Calculated properties

AgCu [R-3m] / MEAM (force field) / volume: 14.7 Å3/atom
monoclinic Ta4MoRuC2N4 [Cm, monoclinic], (001) in-plane biaxial strain of +1.5% / DFT (r2SCAN) (remark: doubtful: the cells may differ in a second way, such as a distortion that only some of them made, so their differences needn't come from the stated change) / volume: 11.6 Å3/atom